Calculated properties

## Ca3La5 (P4/mmm, #123), neutral vacancy on the La sublattice (V_La) (site 1 of 3), La-rich case, periodic cell with 32 atoms
MS-PBEl results
remark: doubtful: it includes the strain energy of another functional's geometry
defect formation enthalpy ΔHf: 1.30 eV